Computed values

trigonal TiSe2(0001)/tetragonal HgCdTe2(112) [zincblende (110)] stack; r²SCAN+rVV10 with HSE06 band edges (remark: this method failed a lab check: a barrier's change between two metals on one substrate); n-type Schottky barrier: 0.47 eV; p-type Schottky barrier: -0.03 eV
hexagonal Ru(0001)/cubic RuSi(110) stack; r²SCAN+rVV10 with HSE06 band edges (remark: this method failed a lab check: a barrier's change between two metals on one substrate); n-type Schottky barrier: 0.45 eV; p-type Schottky barrier: 0.25 eV
ErS on SiGe(110); r²SCAN with HSE06 band edges (remark: this method failed its lab check; 4f levels left out); n-type Schottky barrier: 0.89 eV; p-type Schottky barrier: 0.15 eV
Re(0001)/1L α-In2Se3 (tetrahedral In down); r²SCAN+rVV10 with HSE06 band edges (remark: the sheet didn't stay whole; this method failed a lab check: a barrier's change between two contacts, against spectra); n-type Schottky barrier: -0.014 eV; p-type Schottky barrier: 1.552 eV
P42/mnm TaO2(100) on Cmcm Ta3N5(110); r²SCAN+rVV10 with HSE06 band edges (remark: this method failed a lab check: a barrier's change between two metals on one substrate); n-type Schottky barrier: 0.06 eV; p-type Schottky barrier: 2.17 eV
hexagonal MgB2(10-11)/orthorhombic perovskite YScO3(100) stack; r²SCAN+rVV10 with HSE06 band edges (remark: this method failed a lab check: a barrier's change between two metals on one substrate); n-type Schottky barrier: 2.22 eV; p-type Schottky barrier: 4.08 eV
MgAu on a SiGe(001) substrate; r²SCAN with HSE06 band edges (remark: this method failed its lab check); n-type Schottky barrier: 0.69 eV; p-type Schottky barrier: 0.35 eV
hexagonal NbB2(0001)/6H SiC(0001)B stack; r²SCAN+rVV10 with HSE06 band edges (remark: this method failed a lab check: a barrier's change between two metals on one substrate); n-type Schottky barrier: 0.58 eV; p-type Schottky barrier: 2.33 eV
YCu2 on an AlN(0001) substrate; r²SCAN with HSE06 band edges (remark: this method failed its lab check); n-type Schottky barrier: 2.64 eV; p-type Schottky barrier: 2.97 eV
Be on an InAs(110) substrate; r²SCAN with HSE06 band edges (remark: this method failed a lab check: a barrier's change between two contacts on one III–V crystal; this method failed a lab check: a barrier's change between two nitrides or other such compounds on Si or Ge); n-type Schottky barrier: -0.74 eV; p-type Schottky barrier: 0.99 eV
ZrAs on a Ge(111) substrate; r²SCAN with HSE06 band edges (remark: this method failed its lab check); n-type Schottky barrier: -0.06 eV; p-type Schottky barrier: 0.71 eV
Ti3Ga on H-terminated diamond(001); r²SCAN with HSE06 band edges (remark: this method failed its lab check); n-type Schottky barrier: 4.50 eV; p-type Schottky barrier: 0.80 eV
Pm-3n V3Sb(100) on I4/mcm Ba3SiO5(001); r²SCAN+rVV10 with HSE06 band edges (remark: this method failed a lab check: a barrier's change between two metals on one substrate); n-type Schottky barrier: 2.01 eV; p-type Schottky barrier: 2.93 eV
HfNi2Ga on a diamond(111) substrate; r²SCAN with HSE06 band edges (remark: this method failed its lab check); n-type Schottky barrier: 4.18 eV; p-type Schottky barrier: 1.12 eV
LaSn3 on a H-terminated diamond(111) substrate; r²SCAN with HSE06 band edges (remark: this method failed its lab check); n-type Schottky barrier: 4.61 eV; p-type Schottky barrier: 0.69 eV
TiNi2Ga on a GaAs(001) substrate; r²SCAN with HSE06 band edges (remark: this method failed its lab check); n-type Schottky barrier: 0.31 eV; p-type Schottky barrier: 0.91 eV
LaSe on an α-Ga2O3(0001) substrate; r²SCAN with HSE06 band edges (remark: this method failed its lab check); n-type Schottky barrier: 0.76 eV; p-type Schottky barrier: 3.86 eV
PdAs2 on AlN(000-1); r²SCAN with HSE06 band edges (remark: this method failed its lab check); n-type Schottky barrier: 2.91 eV; p-type Schottky barrier: 2.70 eV
R-3m Bi(01-12) on I41/a CaZnF4(101); r²SCAN+rVV10 with HSE06 band edges (remark: this method failed a lab check: a barrier's change between two metals on one substrate); n-type Schottky barrier: 2.60 eV; p-type Schottky barrier: 5.22 eV
YNi3 on a 4H-SiC(000-1) substrate; r²SCAN with HSE06 band edges (remark: this method failed its lab check); n-type Schottky barrier: 1.10 eV; p-type Schottky barrier: 2.04 eV
L12 ThRh3(100)/cubic SrO(100) stack; r²SCAN+rVV10 with HSE06 band edges (remark: this method failed a lab check: a barrier's change between two metals on one substrate); n-type Schottky barrier: 2.12 eV; p-type Schottky barrier: 2.65 eV
W(110) on Hf-ended SrHfO3(101) (orthorhombic perovskite structure); r²SCAN+rVV10 with HSE06 band edges; n-type Schottky barrier: 1.99 eV
Ti2Ga3 on an InAlP2(001) substrate; r²SCAN with HSE06 band edges (remark: this method failed its lab check); n-type Schottky barrier: 0.93 eV; p-type Schottky barrier: 1.30 eV
IrO2(110)/1L MoS2; r²SCAN+rVV10 with HSE06 band edges (remark: this method failed a lab check: a barrier's change between two contacts, against spectra); n-type Schottky barrier: 1.081 eV; p-type Schottky barrier: 0.997 eV
hexagonal NbSi2(0001)/hexagonal MoTe2(0001) stack; r²SCAN+rVV10 with HSE06 band edges (remark: this method failed a lab check: a barrier's change between two metals on one substrate); n-type Schottky barrier: 0.25 eV; p-type Schottky barrier: 0.96 eV
amorphous Ga0.7Zr0.3O1.65 on Ge; r²SCAN with hybrid band edges (remark: a learned potential made the glass; this method failed its lab check); electron injection barrier: 1.096 eV; hole injection barrier: 3.588 eV
MAX-phase Ti2GaN(0001)/cuprite Cu2O(111) stack; r²SCAN+rVV10 with HSE06 band edges (remark: this method failed a lab check: a barrier's change between two metals on one substrate); n-type Schottky barrier: 0.69 eV; p-type Schottky barrier: 1.26 eV
hexagonal Pt2B(0001)/cubic MgAl2O4(111) stack; r²SCAN+rVV10 with HSE06 band edges (remark: this method failed a lab check: a barrier's change between two metals on one substrate); n-type Schottky barrier: 4.07 eV; p-type Schottky barrier: 3.20 eV
RhSi on a BeTe(110) substrate; r²SCAN with HSE06 band edges (remark: this method failed a lab check: a barrier's change between two contacts on one III–V crystal; this method failed a lab check: a barrier's change between two nitrides or other such compounds on Si or Ge); n-type Schottky barrier: 1.85 eV; p-type Schottky barrier: 0.56 eV
I4/mcm Mo2B(101) on I4/mmm Ba4As2O(110); r²SCAN+rVV10 with HSE06 band edges (remark: this method failed a lab check: a barrier's change between two metals on one substrate); n-type Schottky barrier: 0.26 eV; p-type Schottky barrier: 0.88 eV
Lu3Si5 on a GaP(001) substrate; r²SCAN with HSE06 band edges (remark: this method failed a lab check: a barrier's change between two contacts on one III–V crystal; this method failed a lab check: a barrier's change between two nitrides or other such compounds on Si or Ge); n-type Schottky barrier: 0.80 eV; p-type Schottky barrier: 1.44 eV
orthorhombic Mo2C(111)/orthorhombic inverse perovskite Sr3SiO(010) stack; r²SCAN+rVV10 with HSE06 band edges (remark: this method failed a lab check: a barrier's change between two metals on one substrate); n-type Schottky barrier: 0.63 eV; p-type Schottky barrier: 0.05 eV